Calculated properties

We ran GGA-PBEsol on Cu3PS2Se2 (space group C2) (+6.75% shear strain between [100] and [010]) and found that its total energy per atom referenced to zero strain is 11.94 meV atom⁻¹ and its shear stress component is 3.061 GPa.
When GeSiN2O (space group P21) (-2% uniaxial strain along [010]) is calculated with PET-OMAD-S (machine-learned potential), the total energy per atom referenced to zero strain is 3.939 meV atom⁻¹ and the uniaxial tensile stress (negative in compression) is -4.948 GPa.
We ran GGA-PBEsol on ZrTaW4N6 (space group P3m1) (+1.5% biaxial strain in the (0001) plane, other dimensions held) (remark: doubtful) and found that its total energy per atom referenced to zero strain is 11.06 meV atom⁻¹.
When tetragonal hafnium dioxide (+4.5% shear strain between [001] and [100]) is calculated with PET-OMat-S (machine-learned potential), the total energy per atom referenced to zero strain is 0.718 meV atom⁻¹ and the shear stress component is 0.392 GPa.